| Formula | Symmetry | Case | Theory | Remark | Result | experiment |
|---|---|---|---|---|---|---|
| infinite-layer CaCuO₂ | - | - | PET-OMAD-S (machine-learned potential) | - | GH 64.45 GPa; polycrystalline Young's modulus (Hill) 166.0 GPa; C11 314.9 GPa; C12 157.4 GPa; C13 38.10 GPa; C33 175.1 GPa | - |
| HgSnBi₂ | R3̄m, no. 166 | (112̄0) surface, d_slab = 8.8 Å | HSE06 | - | calculated bandgap energy 0.00 eV | - |
| SiGe | P1, no. 1 | Si_{Ge}⁰ defect (site 4 of 7), in the silicon-rich limit, using a cell of 28 atoms | LDA | doubtful: it includes the strain energy of another functional's geometry | E_f 0.05 eV | - |
| MgZn₄Se₄Te | Cm, no. 8 | (010) surface, d_slab = 6.1 Å | r2SCAN | - | surface energy γ 0.43 J/m2 | - |
| WMo | P4/nmm | - | r2SCAN | - | cell parameter a 4.469 angstrom; unit-cell edge length c 6.318 angstrom; crystallographic density Dx 14.72 g/cm3; nearest-neighbor distance averaged over all atoms 2.734 angstrom; shortest interatomic distance d_min 2.732 angstrom | - |
| CaZnPH | R3̄m, no. 166 | - | HSE12s | - | calculated largest energy gap near the Fermi level 1.551 eV; calculated energy gap between occupied and unoccupied states 1.551 eV | - |
| Zr₈C₅N₃ | R3̄m, no. 166 | - | PET-OMAD-S (machine-learned potential) | - | C44 175.8 GPa; Voigt-Reuss-Hill Poisson ratio ν_VRH 0.222 | - |
| ilmenite-type MgGeO₃ | R3̄, no. 148 | - | TM | - | conduction-band effective mass 0.33 m_0 | - |
| CaCoC₂O₆ | R3̄, no. 148 | Ca_{Co}⁰ defect, supercell size: 40 atoms | PBEsol | - | calculated energy gap between occupied and unoccupied states 0.288 eV | - |
| Au₅In₉Sn | Cm, no. 8 | Pd_{Au} defect (site 1 of 5), 1-in-15 replacement | PBEsol | - | electronic DOS in a window of about ±0.4 eV centered on the Fermi energy 0.342 states/eV per atom | - |
| Rb2PBr5 | I4mm | - | PBEsol | - | volume 34.4 Å³/atom | - |
| TaPtSSe3 | P3m1 | neutral Se vacancy (site 3 of 3), 24-atom cell, from the pure elements | r2SCAN+rVV10 | - | E_f 1.94 eV | - |
| Ba2Pd6AuB | R-3m | - | r2SCAN+rVV10+SOC | - | electronic DOS in a window of about ±0.4 eV centered on the Fermi energy 0.248 states/eV per atom | - |
| CuGaSi₂O₆ | R3, no. 146 | Cu_{Si}⁰ defect (site 1 of 2), supercell size: 40 atoms | PBEsol+SOC | - | cell spin magnetic moment 2.989 μB; largest on-site spin moment 0.606 μB; largest absolute orbital contribution to an atom's magnetic moment 0.112 μB | - |
| BaCaAs2 | P-62m | - | PBEsol | - | E_f -1.05 eV per atom | - |
| MnSeO4 | Cmcm | - | r2SCAN | - | directionally averaged hole effective mass (harmonic mean) 1.139 m_0; largest on-site spin moment 4.556 μB | ordered moment = 4.76 μB (α, NiSO4 type, for Mn, 5 K, neutron diffraction) |
| La₂NiAgZn | P2₁/m, no. 11 | (001) surface, d_slab = 13.8 Å | SG4 | - | work function Φ 2.82 eV | - |
| Sc₄AsTe₃ | I4/mmm, no. 139 | I_{Te} defect (site 1 of 2), 1-in-12 replacement | PET-MAD-S 1.6 (machine-learned potential) | - | substitution energy 0.99 eV | - |
| In4AsSb3 | C2/m | - | HSE06 | - | electronic DOS in a window of about ±0.2 eV centered on the Fermi energy 0.513 states/eV per atom | - |
| Ru₂Ni₃PtAl₆ | P4/mmm, no. 123 | Fe_{Ru} defect, 1-in-8 replacement | r2SCAN+SOC | - | electronic DOS in a window of about ±0.4 eV centered on the Fermi energy 0.381 states/eV per atom | - |
| Pb2OF2 | P42/nmc | (100) surface, 8.2 Å film | HSE06 | - | EA 2.49 eV | - |
| trigonal LaF₃ | - | O_{F} defect (next to 6 F and 3 La), 1-in-54 replacement | BEEF-vdW | doubtful: it includes the strain energy of another functional's geometry | substitution energy 3.88 eV | - |
| HfFeIn₅ | Pmmm, no. 47 | V_{Hf}⁰ defect, supercell size: 28 atoms | PBEsol | - | electronic DOS in a window of about ±0.4 eV centered on the Fermi energy 0.502 states/eV per atom; cell spin magnetic moment 0.000 μB; largest on-site spin moment 1.734 μB | - |
| HfZrMoIr | F4̄3m, no. 216 | (110) surface, d_slab = 9.2 Å | HSEsol+SOC | - | electronic DOS in a window of about ±0.2 eV centered on the Fermi energy 0.707 states/eV per atom | - |
| Ag₂CrBr₆ | R3̄, no. 148 | freestanding sheet, 2-layer stack | optB88-vdW | doubtful | energy of cleavage 0.36 J/m2 | - |
| Hf2SSe3 | P3m1 | neutral Se vacancy (site 2 of 3), 24-atom cell | revTPSS | doubtful: the moment doesn't fit the electron count, so bands are partly filled on this k-mesh | cell spin magnetic moment 1.556 μB; largest on-site spin moment 0.226 μB | - |
| CuMnBiSe₃ | P2₁/m, no. 11 | (010) surface, d_slab = 5.9 Å | HSE06 | not the ground state; doubtful: it includes the strain energy of another functional's geometry | surface energy γ 0.54 J/m2 | - |
| As4Se3 | R-3m | P substituting for As (3-fold site), 1 in 28 | PET-OMat-S (machine-learned potential) | doubtful: it includes the strain energy of another functional's geometry | substitution energy 0.23 eV | - |
| Cs2U2O7 | C2/m | neutral O vacancy (4-fold site), 33-atom cell, from the pure elements | r2SCAN | doubtful: it includes the strain energy of another functional's geometry | E_f 3.89 eV | - |
| B₃P₂As | Pmm2, no. 25 | Si_{B} defect (site 2 of 4), 1-in-12 replacement | rSCAN | doubtful: it includes the strain energy of another functional's geometry | substitution energy 2.34 eV | - |
| La₂Pt₃NiAl₄ | P4̄m2, no. 115 | Ptᵢ⁰ defect, supercell size: 30 atoms | HSE12s | - | electronic DOS in a window of about ±0.4 eV centered on the Fermi energy 0.534 states/eV per atom | - |
| CuAl₇ | P1, no. 1 | V_{Al}⁰ defect (next to 11 Al and 1 Cu), supercell size: 32 atoms | r2SCAN | - | electronic DOS in a window of about ±0.4 eV centered on the Fermi energy 0.327 states/eV per atom | - |